Relaxed structures from a DFT study of a Ga vacancy near the interface of Al2O3 on As-terminated In0.5Ga0.5As(001)

They can include metastable forms and reference structures, such as a clean host or a free molecule. Learned potentials proposed many of the starting structures, and made any amorphous part.

A periodic cell (Al116As112Ga47H8In48O162, net moment 1 μB), relaxed in HSE06:
493
Lattice="11.849 11.7451 0 -11.849 11.7451 0 -0.5169 -0.4714 31.2563" pbc="T T T"
As 4.155 4.726 0.201
As -10.915 12.473 0.225
As 0.932 12.471 0.226
As -3.903 13.806 0.243
As 7.946 13.798 0.238
As 4.158 16.472 0.21
As -3.726 7.731 0.276
As -3.725 19.481 0.273
As -1.2 4.833 0.397
H 5.255 5.76 0.39
As -1.2 16.58 0.404
H 5.26 17.504 0.398
As 0.666 6.498 0.494
As 0.666 18.246 0.501
As -8.386 9.351 0.636
As 3.459 9.351 0.63
As 9.605 9.687 0.648
As -2.245 9.685 0.65
In 5.787 8.72 1.546
In -0.047 2.752 1.558
In -6.058 8.717 1.552
Ga -9.187 11.476 1.614
Ga 2.662 11.475 1.612
In -0.045 14.497 1.561
In -6.122 14.693 1.671
In 5.73 14.688 1.672
Ga -3.321 11.743 1.759
Ga 8.527 11.74 1.757
Ga 2.627 5.721 1.9
Ga -2.841 5.926 1.875
In -0.149 8.607 1.884
Ga 2.628 17.468 1.906
Ga -2.843 17.673 1.876
In -0.15 20.354 1.889
As -7.727 13.065 3.013
As 4.123 13.061 3.012
As -4.466 4.403 3.117
As -1.76 13.136 3.114
As 10.087 13.135 3.111
As -4.469 16.152 3.118
As 4.187 7.199 3.178
As -4.604 10.171 3.209
As 7.243 10.168 3.206
As 4.191 18.942 3.187
As 1.417 4.113 3.288
As 1.397 10.131 3.302
As 1.418 15.859 3.293
As 1.396 21.879 3.306
As -1.703 7.287 3.516
As -1.706 19.035 3.518
In -6.192 11.669 4.643
In 5.656 11.663 4.643
Ga -3.157 14.574 4.597
Ga 8.691 14.571 4.596
In 5.714 5.726 4.689
Ga 2.805 8.639 4.689
In -0.256 11.617 4.667
In 11.585 11.618 4.669
Ga -9 14.473 4.685
Ga 2.853 14.47 4.685
In 5.718 17.459 4.694
Ga 2.806 20.387 4.691
In -0.123 5.643 4.772
Ga -3.198 8.752 4.775
Ga 8.646 8.751 4.777
In -0.129 17.387 4.774
As 4.131 10.156 6.15
As -10.434 13.037 6.128
As 1.426 13.031 6.126
As -4.534 13.105 6.091
As 7.317 13.097 6.089
As -1.819 4.238 6.164
As 4.173 4.216 6.164
As -4.565 7.221 6.166
As 1.451 7.177 6.178
As 7.278 7.224 6.169
As -7.72 10.168 6.152
As -1.804 10.187 6.206
As 10.035 10.189 6.208
As 4.185 15.942 6.175
As -1.825 15.983 6.172
As 1.454 18.919 6.174
In -0.175 2.779 7.599
Ga 2.803 5.706 7.625
Ga -3.173 5.753 7.62
In -6.131 8.702 7.642
In -0.178 8.662 7.62
Ga -9.094 11.598 7.646
Ga 2.766 11.589 7.646
Ga -3.179 11.658 7.615
Ga 8.659 11.654 7.627
In -0.167 14.52 7.589
Ga 2.803 17.439 7.614
Ga -3.185 17.502 7.627
In -0.185 20.403 7.605
In 5.713 8.697 7.656
In -6.089 14.529 7.651
In 5.761 14.493 7.67
As -4.525 4.282 9.103
As 1.39 4.278 9.076
As -1.802 7.218 9.094
As 4.129 7.186 9.094
As -10.449 10.118 9.104
As 1.41 10.123 9.109
As -4.523 10.179 9.092
As 7.318 10.175 9.106
As 4.166 13.013 9.145
As -7.719 13.086 9.117
As -1.782 13.086 9.069
As 10.068 13.08 9.074
As -4.55 16.044 9.125
As 1.417 15.995 9.069
As 4.137 18.928 9.077
As -1.803 18.963 9.084
Ga -3.132 2.81 10.53
In -0.196 11.61 10.543
Ga 2.786 14.532 10.541
Ga -3.128 14.57 10.52
In -0.217 17.451 10.515
Ga 2.729 2.82 10.56
In -0.207 5.744 10.564
In 5.711 5.785 10.629
Ga 2.763 8.63 10.585
Ga -3.151 8.719 10.572
Ga 8.684 8.706 10.575
In -6.12 11.611 10.583
In 11.649 11.602 10.552
In 5.707 17.481 10.579
Ga 2.756 20.355 10.556
In 5.734 11.534 10.688
As -1.774 4.229 12.032
As 1.441 7.117 12.045
As -4.546 7.23 12.014
As -7.685 10.061 11.987
As -10.477 13.117 12.007
As -4.506 13.141 11.987
As 1.391 13.105 11.997
As 7.373 13.124 12.028
As -1.759 15.968 12.021
As 1.349 18.895 12.014
As 4.125 4.233 12.128
As 7.292 7.277 12.051
As 4.206 9.938 12.117
As -1.753 10.166 12.062
As 10.079 10.17 12.053
As 4.131 15.984 12.06
Ga 2.786 11.546 13.308
Ga -9.056 11.594 13.33
Ga -3.19 5.71 13.408
Ga -3.193 17.458 13.372
In -0.156 8.602 13.476
Ga -3.135 11.717 13.456
Ga 8.782 11.737 13.517
In 5.811 14.582 13.537
Ga 2.664 17.393 13.492
In -0.206 20.388 13.511
In -0.166 2.826 13.573
In -6.127 8.639 13.572
In -0.176 14.537 13.564
In -6.011 14.568 13.585
As 2.978 5.655 13.841
In 5.646 8.387 13.879
As -10.434 10.236 14.815
As 1.361 10.269 14.834
As 4.19 12.937 14.767
As -7.702 13.004 14.804
As -1.863 7.147 14.868
As 7.438 10.225 14.858
As -4.487 10.265 14.876
As -1.895 18.887 14.883
As 3.985 18.871 14.925
As -4.536 4.424 15.046
As -4.583 16.253 15.027
As -1.854 13.192 15.072
As 1.376 15.945 15.144
As -1.675 1.381 15.156
As 1.42 4.203 15.176
In 5.198 6.082 15.904
Ga -3.146 8.74 16.267
Ga -9.02 8.861 16.288
In 5.796 11.6 16.335
Ga 2.83 14.202 16.334
Ga 8.762 8.787 16.353
In -6.246 11.538 16.379
In -0.375 11.522 16.447
Ga -3.073 3.013 16.458
In -0.215 5.926 16.494
Ga -8.981 14.273 16.499
Ga -3.242 14.773 16.481
In 5.478 17.445 16.532
In -0.326 17.53 16.47
In -11.912 11.52 16.614
Ga 2.545 9.937 16.991
As -5.315 7.945 17.504
As 6.472 7.959 17.496
As 0.737 19.722 17.498
As 0.665 8.224 17.648
As -7.288 15.604 17.598
H -3.463 12.147 17.715
H 8.51 12.179 17.746
As 1.853 12.272 17.722
As 7.392 13.204 17.744
As 4.542 15.231 17.732
As -9.691 12.293 17.794
As -4.587 13.167 17.763
As -1.405 9.542 17.894
As -7.183 9.584 17.866
As -1.192 21.22 17.932
As 4.842 9.772 17.986
As -1.785 4.588 18.235
As -1.843 16.258 18.253
H 1.073 19.421 18.944
H 0.773 7.84 19.113
Al 3.045 3.975 19.391
Al 3.021 15.709 19.432
O 9.592 11.517 19.744
O -2.259 11.57 19.742
O 1.433 4.665 19.759
O -4.951 5.899 19.822
O 1.421 16.421 19.757
O -4.94 17.641 19.823
O 0 1.965 19.948
Al -0.138 3.755 19.866
Al 6.921 7.823 19.894
Al -4.923 7.85 19.895
O 0.029 13.711 19.949
Al -0.147 15.5 19.874
Al -3.193 5.725 19.973
Al -3.188 17.46 19.976
Al -10.268 12.804 20.067
Al 1.595 12.772 20.09
O -4.895 9.624 20.174
O 6.971 9.577 20.207
Al -4.38 13.5 20.193
Al 7.456 13.496 20.175
O -7.324 12.088 20.327
O 4.442 12.08 20.347
O -3.069 7.498 20.395
O -3.05 19.23 20.384
Al -1.449 1.063 20.488
O -2.722 2.346 20.513
Al -3.506 10.687 20.492
Al 8.317 10.675 20.508
Al 5.572 10.775 20.504
Al -1.437 12.837 20.5
O -2.712 14.113 20.522
O 2.753 14.212 20.523
O 3.836 16.914 20.549
O 3.839 5.146 20.58
Al -6.208 10.822 20.624
O -9.071 14.245 20.598
O -5.769 14.533 20.712
O 6.073 14.522 20.71
Al -7.356 13.689 20.797
Al 4.476 13.693 20.773
Al 5.493 5.732 20.855
Al -6.358 5.752 20.866
O -4.719 11.917 20.94
O 7.076 11.903 20.858
Al 2.153 5.828 21.044
Al 2.145 17.593 21.039
O -6.382 7.516 21.082
O 5.459 7.493 21.077
O -10.709 11.643 21.283
O 1.135 11.612 21.284
O 2.642 7.514 21.401
O 2.647 19.27 21.404
O -0.686 3.855 21.594
O -3.091 4.967 21.601
O 0.399 6.381 21.593
O -0.675 15.6 21.606
O -3.081 16.715 21.611
O 0.404 18.136 21.599
Al -2.008 20.008 21.648
Al -2.012 8.258 21.66
O -0.308 8.88 21.838
O -0.301 20.64 21.838
O -2.703 9.896 21.859
O 9.142 9.893 21.87
Al -2.509 3.326 22.009
Al -7.692 8.32 22.006
Al 4.159 8.303 21.997
O -7.096 10.034 22.019
O 4.734 10.018 21.983
Al -2.507 15.079 22.026
O -1.346 0.758 22.269
O -1.336 12.521 22.277
O -5.601 5.125 22.394
Al 1.089 7.844 22.377
Al -11.196 10.41 22.357
Al 0.64 10.39 22.368
O -5.591 16.87 22.396
Al 1.09 19.607 22.377
O 1.997 4.773 22.515
O -7.439 14.396 22.514
O 4.379 14.422 22.488
Al -5.666 15.075 22.459
Al 6.169 15.069 22.452
O 2.007 16.532 22.511
Al 0.197 4.989 22.629
O -4.05 14.3 22.642
O 7.792 14.303 22.635
Al 0.202 16.744 22.636
Al 2.728 3.222 22.768
Al -3.921 5.894 22.916
Al 2.734 15.003 22.855
Al -3.917 17.647 22.916
O -2.582 7.176 22.98
O -9.913 9.406 23.021
O 1.921 9.391 23.027
O -2.575 18.926 22.977
Al -2.119 10.869 23.209
Al 9.743 10.868 23.207
Al -0.422 1.86 23.316
O 1.257 2.433 23.303
Al -0.423 13.621 23.332
O 1.256 14.198 23.332
Al 4.798 10.975 23.537
Al -7.049 10.978 23.581
O -1.746 3.001 23.667
O -7.74 7.725 23.713
O 4.108 7.716 23.708
O 5.895 12.504 23.724
O -1.741 14.763 23.683
O -0.45 10.731 23.809
O -5.95 12.495 23.751
O -0.435 22.484 23.808
O -3.376 11.779 24.014
O 8.472 11.774 24.001
Al -4.375 13.238 24.018
Al 7.476 13.232 24.005
O 1.243 7.287 24.077
O -8.301 12.258 24.12
O 3.549 12.26 24.112
O 1.243 19.055 24.078
O -4.763 7.044 24.233
O -4.757 18.796 24.233
O -0.401 5.168 24.316
O 6.131 10.019 24.35
O -5.723 14.898 24.311
O 6.108 14.902 24.302
O -0.388 16.924 24.325
O -3.532 4.854 24.381
O -5.715 10.011 24.374
Al -7.205 13.684 24.439
Al 4.65 13.674 24.447
O -3.526 16.608 24.385
Al 2.585 8.563 24.545
O -2.808 9.444 24.505
O 9.053 9.444 24.514
O 3.232 3.301 24.62
Al -3.049 7.723 24.616
Al -9.264 8.577 24.55
O 3.242 15.051 24.648
Al -3.038 19.468 24.615
Al -6.456 7.186 24.784
Al 5.394 7.18 24.776
O -8.079 9.969 24.848
O 3.768 9.966 24.827
Al -1.887 4.288 24.892
Al 7.713 10.449 24.937
Al -1.883 16.053 24.908
O -0.017 1.401 24.992
Al -4.136 10.457 24.956
O -0.023 13.136 24.999
Al -5.173 4.635 25.095
Al -5.165 16.383 25.097
Al 1.533 2.387 25.206
Al 1.519 14.118 25.236
O 5.114 5.477 25.258
Al 0.823 6.085 25.315
O 5.111 17.228 25.267
Al 0.818 17.863 25.32
Al -11.97 11.465 25.386
Al -0.133 11.453 25.389
Al -8.82 11.448 25.669
Al 3.029 11.438 25.658
Al 3.603 4.615 25.811
O -3.948 13.416 25.809
O 7.9 13.414 25.797
Al 3.607 16.369 25.834
O 2.479 5.899 25.938
O -10.488 10.74 25.929
O 1.356 10.74 25.924
O 2.468 17.64 25.944
O -2.257 18.725 25.943
O -2.275 6.992 25.951
Al -6.525 9.845 25.992
Al 5.32 9.845 25.966
O 0.993 3.679 26.236
O -6.517 8.088 26.315
O 5.328 8.089 26.304
O 2.231 8.436 26.302
O -9.382 13.046 26.278
O 2.473 13.035 26.282
O -6.903 13.722 26.26
O 4.951 13.71 26.262
O 0.985 15.404 26.262
O 2.231 20.177 26.306
O -1.985 3.452 26.441
O -1.52 11.794 26.482
O 10.337 11.795 26.476
O -1.986 15.204 26.451
Al -2.321 1.667 26.596
O -4.733 10.249 26.592
O 7.114 10.242 26.573
Al -2.322 13.417 26.604
O -5.029 15.848 26.746
O 6.816 15.842 26.743
Al -5.29 14.086 26.76
Al 6.564 14.079 26.758
O 0.304 6.707 26.898
O -7.427 11.109 26.874
O 4.42 11.098 26.862
O 0.302 18.461 26.911
Al -1.253 7.547 27.236
Al -1.262 19.298 27.246
O -0.699 9.249 27.259
Al 1.142 9.552 27.329
O -0.697 20.995 27.263
Al 1.143 21.296 27.333
O 3.513 3.854 27.45
Al 2.152 6.985 27.462
Al -8.346 13.78 27.533
Al 3.506 13.772 27.538
O 3.521 15.594 27.461
Al 2.151 18.73 27.473
Al 1.115 3.654 27.972
Al -6.637 7.612 28.049
Al 5.208 7.617 28.039
Al -1.215 10.823 27.985
Al 10.64 10.826 27.98
Al 1.111 15.393 27.993
O 3.837 6.525 28.24
Al 7.702 10.009 28.233
O 3.838 18.264 28.243
Al -2.151 3.703 28.299
Al -5.088 4.84 28.345
Al -4.154 10.016 28.256
Al -2.154 15.454 28.308
Al -5.09 16.595 28.344
O -2.468 1.928 28.363
O -5.258 6.574 28.429
O 6.591 6.584 28.426
O -3.451 8.462 28.388
O 8.418 8.457 28.363
O -11.371 11.123 28.37
O 0.474 11.12 28.37
O -2.469 13.679 28.371
O -4.945 13.771 28.423
O 6.909 13.765 28.42
O 1.86 2.126 28.612
O 1.787 8.446 28.642
Al -7.09 11.221 28.637
Al 4.761 11.205 28.627
O 1.865 13.865 28.621
O 1.792 20.194 28.648
O -0.489 4.098 28.672
O -3.38 4.908 28.749
O 1.687 5.285 28.699
O -2.795 11.114 28.71
O 9.057 11.109 28.698
O -0.492 15.842 28.689
O 1.688 17.027 28.709
O -1.503 6.752 28.823
O -7.135 9.153 28.778
O 4.711 9.154 28.776
O -3.384 16.659 28.755
O -1.503 18.496 28.831
O -7.388 13.083 28.893
O 4.467 13.07 28.892
Al 3.617 4.891 28.97
O -5.296 11.173 29.002
O 6.558 11.162 28.987
Al 3.621 16.632 28.981
Al -3.406 6.855 29.098
Al -3.405 18.603 29.1
O -8.858 11.039 29.183
O 2.988 11.034 29.174
Al -3.85 12.549 29.2
Al 8 12.538 29.193
O -6.42 15.842 29.209
O 5.435 15.832 29.216
Al -0.083 5.725 29.34
Al -10.287 12.199 29.346
Al 1.562 12.192 29.348
Al -0.083 17.472 29.348
Al -8.777 9.278 29.581
Al 3.067 9.274 29.576
Al -6.175 14.1 29.692
Al 5.678 14.089 29.691
H -2.36 9.433 30.475
H -2.356 21.181 30.473

A periodic cell (Al116As112Ga47H8In48O162, charge -1), relaxed in HSE06:
493
Lattice="11.849 11.7451 0 -11.849 11.7451 0 -0.5169 -0.4714 31.2563" pbc="T T T"
As 4.162 4.741 0.197
As -10.901 12.497 0.226
As 0.941 12.492 0.238
As -3.907 13.818 0.232
As 7.953 13.81 0.233
As 4.175 16.505 0.22
As -3.717 7.747 0.276
As -3.711 19.505 0.279
As -1.178 4.862 0.393
H 5.262 5.778 0.366
As -1.172 16.622 0.413
H 5.282 17.536 0.383
As 0.688 6.527 0.485
As 0.693 18.289 0.505
As -8.376 9.379 0.637
As 3.477 9.376 0.639
As -2.236 9.702 0.648
As 9.624 9.712 0.648
In -6.046 8.744 1.55
In -0.026 2.781 1.558
In 5.805 8.745 1.559
Ga -9.168 11.509 1.615
Ga 2.678 11.501 1.62
In -0.026 14.53 1.566
In -6.107 14.723 1.674
In 5.751 14.718 1.681
Ga -3.311 11.766 1.756
Ga 8.55 11.768 1.763
Ga 2.645 5.747 1.901
Ga -2.822 5.949 1.875
In -0.134 8.63 1.886
Ga 2.652 17.514 1.914
Ga -2.822 17.706 1.886
In -0.127 20.394 1.9
As -7.711 13.097 3.018
As 4.144 13.091 3.017
As -4.441 4.43 3.125
As -1.749 13.164 3.108
As 10.112 13.168 3.116
As -4.449 16.181 3.118
As 4.205 7.223 3.184
As -4.596 10.198 3.207
As 7.266 10.199 3.21
As 4.21 18.988 3.199
As 1.434 4.143 3.291
As 1.411 10.154 3.305
As 1.446 15.897 3.29
As 1.42 21.922 3.316
As -1.687 7.31 3.518
As -1.681 19.07 3.524
Ga -3.141 14.602 4.599
Ga 8.725 14.605 4.612
In 5.739 5.755 4.698
Ga 2.821 8.665 4.697
In -0.247 11.644 4.665
In -6.177 11.7 4.65
In 5.684 11.698 4.65
In 11.62 11.669 4.687
Ga -8.977 14.512 4.696
Ga 2.875 14.506 4.687
In 5.736 17.496 4.694
Ga 2.833 20.443 4.714
In -0.101 5.674 4.784
Ga -3.189 8.777 4.771
Ga 8.676 8.79 4.785
In -0.093 17.427 4.777
As 4.156 10.187 6.144
As -4.522 13.135 6.095
As 1.439 13.068 6.112
As 7.348 13.132 6.095
As -1.787 4.268 6.188
As 4.195 4.251 6.173
As 1.473 7.205 6.188
As -4.554 7.252 6.17
As 7.307 7.26 6.168
As -7.707 10.234 6.193
As -1.801 10.215 6.198
As 10.07 10.231 6.213
As -10.406 13.09 6.156
As -1.788 16.011 6.157
As 4.208 15.979 6.175
As 1.487 18.962 6.183
Ga 2.838 5.749 7.649
Ga -3.162 5.783 7.631
In -0.182 8.685 7.615
Ga 2.778 11.625 7.624
Ga -3.171 11.681 7.619
Ga 8.701 11.698 7.64
In -0.152 14.541 7.597
Ga -3.136 17.536 7.606
Ga 2.826 17.471 7.626
In -0.132 20.465 7.614
In -0.124 2.836 7.653
In -6.117 8.737 7.653
In 5.735 8.728 7.66
Ga -9.063 11.692 7.715
In 5.796 14.54 7.671
In -6.079 14.553 7.666
As -4.491 4.303 9.129
As 1.418 4.363 9.131
As -1.809 7.249 9.093
As 4.16 7.231 9.105
As -10.423 10.185 9.142
As -4.523 10.219 9.105
As 1.41 10.169 9.063
As 7.356 10.21 9.095
As -1.766 13.1 9.071
As 4.18 13.058 9.11
As 10.102 13.126 9.099
As 1.434 16.018 9.071
As -4.483 16.058 9.082
As -1.746 18.998 9.061
As 4.157 18.957 9.091
As -7.718 13.218 9.223
Ga 8.775 8.768 10.541
In -0.193 11.609 10.545
Ga 2.802 14.548 10.541
Ga -3.114 14.578 10.526
In -0.2 17.473 10.522
In -0.135 -0.035 10.609
Ga -3.077 2.853 10.584
In -6.122 5.757 10.593
In 5.804 5.802 10.566
In -0.185 5.857 10.615
Ga 2.676 8.64 10.558
Ga -3.148 8.747 10.579
In 5.757 11.596 10.643
In -6.117 11.66 10.599
Ga 2.779 20.393 10.573
Ga 2.763 3.034 10.74
As -4.527 7.242 12.03
As 4.176 10.016 11.996
As -7.673 10.098 12.008
As 1.408 13.108 11.986
As 7.387 13.139 12.032
As -4.491 13.161 12.014
As -1.735 15.968 12.02
As 1.374 18.911 12.015
As -4.424 19.018 11.96
As 1.403 1.489 12.101
As -1.703 4.25 12.084
As 1.547 7.092 12.062
As -1.734 10.16 12.074
As 10.128 10.218 12.056
As 4.145 15.994 12.064
As 4.316 4.528 12.317
Ga 2.791 11.548 13.315
Ga -3.154 5.72 13.427
In -0.108 8.537 13.416
Ga -9.028 11.65 13.358
Ga -3.158 17.454 13.384
In 5.596 8.335 13.531
Ga -3.119 11.706 13.45
Ga 8.732 11.688 13.528
In 5.82 14.586 13.547
Ga 2.682 17.403 13.501
In -0.176 20.411 13.507
In -6.12 8.648 13.577
In -0.145 14.536 13.557
In -5.987 14.594 13.623
In -0.114 2.909 13.769
As 3.808 6.296 14.126
As 7.329 10.104 14.794
As 1.381 10.222 14.812
As -10.434 10.272 14.822
As 4.198 12.93 14.769
As -1.822 7.138 14.89
As -4.477 10.265 14.879
As -7.72 13.057 14.868
As -1.849 18.87 14.865
As 3.984 18.888 14.936
As -4.534 4.427 15.053
As -1.793 13.149 15.055
As -4.461 16.178 15.093
As -1.729 1.339 15.153
As 1.397 15.938 15.15
As 1.518 4.269 15.294
In 5.3 5.63 16.291
Ga -3.129 8.729 16.261
Ga 8.724 8.721 16.288
Ga -9.031 8.89 16.295
In 5.749 11.516 16.32
Ga 2.839 14.178 16.348
In -6.239 11.545 16.372
In -0.345 11.472 16.429
Ga -3.115 2.971 16.468
In -0.227 5.803 16.512
Ga -3.138 14.689 16.497
In -0.307 17.513 16.482
In 5.482 17.451 16.535
In -11.974 11.496 16.631
Ga -9.202 14.192 16.556
Ga 2.486 9.873 16.995
As 6.401 7.873 17.457
As -5.314 7.95 17.506
As 0.709 19.729 17.499
As 0.626 8.174 17.655
H -3.391 12.053 17.711
H 8.471 12.123 17.734
As 1.865 12.241 17.727
As 7.344 13.138 17.733
As 4.543 15.231 17.739
As -4.503 13.085 17.763
As -7.3 15.177 17.808
As -1.412 9.534 17.899
As -7.188 9.595 17.867
As -9.737 12.155 17.852
As -1.272 21.176 17.901
As 4.777 9.697 17.979
As -1.861 4.567 18.258
As -1.825 16.235 18.264
H 1.027 19.439 18.952
H 0.774 7.873 19.136
Al 2.983 3.954 19.434
Al 3.019 15.695 19.439
O 9.575 11.494 19.741
O 1.388 4.663 19.758
O -4.982 5.897 19.833
O -2.254 11.549 19.777
O 1.42 16.407 19.768
O -4.953 17.611 19.817
O -0.029 1.951 19.95
Al -0.188 3.743 19.855
Al -4.941 7.848 19.898
Al 6.899 7.792 19.863
Al -0.143 15.481 19.888
Al -3.228 5.706 19.981
O 0.037 13.693 19.962
Al -3.198 17.432 19.974
Al 1.597 12.747 20.09
Al -10.304 12.78 20.095
O 6.956 9.55 20.163
O -4.911 9.622 20.181
Al -4.344 13.472 20.188
Al 7.433 13.456 20.162
O -7.302 12.125 20.297
O 4.433 12.056 20.342
O -3.092 7.482 20.41
O -3.071 19.206 20.379
Al -1.475 1.043 20.488
O -2.754 2.315 20.521
Al 8.3 10.644 20.495
Al -3.512 10.668 20.509
Al 5.557 10.746 20.495
Al -1.42 12.813 20.521
O -2.687 14.095 20.537
O 2.75 14.193 20.524
O 3.809 5.153 20.563
Al -6.216 10.841 20.618
Al -7.324 13.763 20.649
O 3.825 16.904 20.561
O -9.132 14.238 20.677
O -5.694 14.545 20.695
O 6.065 14.491 20.716
Al 4.467 13.669 20.774
Al 5.479 5.71 20.854
Al -6.378 5.754 20.883
O 7.059 11.866 20.863
Al 2.122 5.828 21.048
O -4.712 11.908 20.962
Al 2.139 17.581 21.045
O -6.4 7.518 21.095
O 5.444 7.473 21.065
O -10.746 11.638 21.321
O 1.13 11.592 21.29
O 2.621 7.507 21.411
O 2.633 19.263 21.405
O -0.715 3.838 21.592
O -3.118 4.948 21.61
O 0.38 6.367 21.61
O -0.67 15.583 21.62
O -3.082 16.697 21.611
O 0.396 18.121 21.605
Al -2.027 19.989 21.643
Al -2.027 8.239 21.668
O -0.321 20.623 21.845
O -0.323 8.865 21.852
O -2.717 9.874 21.878
O 9.118 9.872 21.868
Al -2.533 3.307 22.008
Al -7.711 8.329 22.004
Al 4.148 8.283 21.995
O -7.12 10.048 22.006
O 4.727 9.998 21.983
Al -2.503 15.064 22.036
O -1.374 0.735 22.272
O -1.329 12.501 22.298
O -5.621 5.112 22.405
Al 1.07 7.827 22.398
Al 0.628 10.374 22.376
Al -5.658 15.055 22.445
O -5.594 16.859 22.393
Al 1.078 19.594 22.378
Al 0.628 22.136 22.374
O 1.986 4.739 22.492
O -7.413 14.404 22.452
O 4.369 14.403 22.492
Al 6.157 15.053 22.455
O 2.004 16.524 22.522
Al 2.715 3.157 22.647
Al 0.19 4.956 22.626
Al 0.2 16.732 22.646
O -4.037 14.289 22.661
O 7.776 14.29 22.651
Al -3.934 5.881 22.921
Al 2.73 14.994 22.864
Al -3.924 17.631 22.909
O -2.593 7.158 22.991
O -9.927 9.395 23.021
O 1.902 9.374 23.046
O -2.584 18.909 22.974
Al -2.126 10.849 23.223
Al 9.725 10.856 23.2
Al -0.435 1.841 23.306
O 1.24 2.42 23.277
Al -0.422 13.61 23.343
O 1.255 14.187 23.342
Al 4.788 10.958 23.54
Al -7.059 10.982 23.571
O -1.762 2.979 23.666
O -7.753 7.726 23.712
O 4.101 7.704 23.708
O 5.885 12.487 23.735
O -1.735 14.754 23.695
O -0.459 10.707 23.825
O -5.957 12.486 23.758
O -0.458 22.47 23.819
O -3.384 11.762 24.022
O 8.459 11.755 24.009
Al -4.38 13.223 24.022
Al 7.467 13.214 24.011
O 1.239 7.259 24.091
O 3.54 12.245 24.117
O -8.314 12.26 24.102
O 1.233 19.049 24.081
O -4.776 7.03 24.24
O -4.765 18.778 24.235
O -0.412 5.146 24.31
O -5.727 14.889 24.304
O 6.09 14.893 24.309
O -0.393 16.918 24.333
O -3.545 4.841 24.386
O -5.732 9.998 24.366
O 6.121 9.999 24.351
Al -7.217 13.69 24.412
O -3.527 16.6 24.382
Al -9.275 8.574 24.549
O -2.822 9.427 24.52
O 9.04 9.423 24.514
Al 4.641 13.66 24.454
O 3.228 3.283 24.582
Al -3.06 7.706 24.625
Al 2.576 8.542 24.553
Al -3.046 19.448 24.615
O 3.236 15.041 24.656
Al -6.471 7.181 24.782
Al 5.386 7.167 24.775
O -8.094 9.971 24.842
O 3.759 9.951 24.832
Al -1.899 4.27 24.883
Al 7.702 10.428 24.939
Al -1.888 16.046 24.912
O -0.017 1.401 24.984
Al -4.154 10.44 24.953
O -0.023 13.121 25.007
Al -5.188 4.628 25.093
Al -5.171 16.375 25.083
Al 1.542 2.395 25.166
O 5.108 5.463 25.248
Al 1.516 14.106 25.244
Al 0.827 6.034 25.32
O 5.095 17.223 25.27
Al 0.809 17.862 25.324
Al -0.138 11.439 25.398
Al -11.976 11.468 25.385
Al 3.023 11.426 25.663
Al -8.832 11.454 25.656
Al 3.596 4.593 25.78
O -3.952 13.409 25.81
O 7.893 13.407 25.8
Al 3.596 16.361 25.84
O 2.491 5.895 25.936
O -10.496 10.74 25.928
O 1.351 10.733 25.94
O 2.456 17.632 25.95
O -2.262 18.714 25.946
O -2.284 6.977 25.959
Al -6.544 9.842 25.985
Al 5.311 9.83 25.968
O 1.001 3.699 26.201
O -6.913 13.722 26.245
O -6.534 8.084 26.312
O 5.322 8.075 26.305
O 2.226 8.429 26.311
O 2.471 13.023 26.289
O -9.394 13.051 26.26
O 4.943 13.699 26.27
O 0.98 15.391 26.27
O 2.223 20.174 26.305
O -1.99 3.444 26.438
O -1.525 11.785 26.488
O 10.333 11.796 26.476
O -1.99 15.197 26.455
Al -2.33 1.662 26.596
O -4.755 10.244 26.589
O 7.105 10.228 26.575
Al -2.329 13.408 26.607
Al -5.3 14.085 26.747
O -5.03 15.847 26.737
O 6.806 15.838 26.743
Al 6.555 14.075 26.757
O 0.304 6.684 26.896
O -7.441 11.112 26.865
O 4.417 11.088 26.864
O 0.296 18.46 26.915
Al -1.247 7.531 27.229
Al -1.271 19.294 27.25
O -0.703 9.236 27.261
Al 1.138 9.543 27.34
O -0.703 20.991 27.265
Al 1.137 21.296 27.332
O 3.503 3.849 27.433
Al 2.152 6.974 27.46
Al -8.351 13.777 27.514
Al 3.5 13.766 27.545
O 3.514 15.588 27.467
Al 2.142 18.729 27.475
Al 1.117 3.657 27.945
Al -6.646 7.609 28.046
Al 5.206 7.609 28.041
Al -1.227 10.809 27.988
Al 10.634 10.824 27.978
Al 1.105 15.385 28
O 3.835 6.52 28.244
Al 7.698 10.004 28.235
O 3.828 18.262 28.244
Al -2.155 3.702 28.293
Al -5.094 4.837 28.344
Al -4.171 10.015 28.253
Al -2.16 15.448 28.307
Al -5.093 16.591 28.335
O -2.473 1.928 28.364
O -5.268 6.57 28.429
O 6.591 6.581 28.431
O -3.47 8.463 28.391
O 8.42 8.453 28.363
O -11.379 11.121 28.37
O 0.459 11.107 28.385
O -2.476 13.674 28.374
O -4.954 13.768 28.411
O 6.903 13.757 28.418
O 1.85 2.126 28.591
Al -7.101 11.224 28.627
Al 4.756 11.198 28.627
O 1.86 13.857 28.625
O 1.787 20.196 28.648
O -0.489 4.097 28.652
O -3.385 4.905 28.747
O 1.688 5.278 28.69
O 1.783 8.434 28.651
O -2.809 11.11 28.705
O 9.051 11.107 28.695
O -0.499 15.834 28.695
O 1.681 17.017 28.718
O -1.508 6.75 28.82
O 4.708 9.147 28.776
O -7.143 9.153 28.771
O -3.39 16.651 28.76
O -1.509 18.489 28.835
O -7.399 13.084 28.882
O 4.462 13.063 28.899
Al 3.615 4.882 28.957
O -5.309 11.176 28.999
O 6.554 11.156 28.99
Al 3.612 16.63 28.985
Al -3.41 6.855 29.096
Al -3.407 18.6 29.106
O -8.867 11.041 29.173
O 2.979 11.025 29.166
Al -3.86 12.548 29.193
Al 7.996 12.536 29.193
O -6.427 15.838 29.193
O 5.431 15.825 29.216
Al -0.086 5.72 29.335
Al -10.292 12.205 29.337
Al 1.554 12.184 29.351
Al -0.094 17.462 29.364
Al -8.782 9.282 29.578
Al 3.064 9.267 29.577
Al -6.183 14.098 29.681
Al 5.677 14.083 29.692
H -2.35 9.445 30.471
H -2.334 21.198 30.473
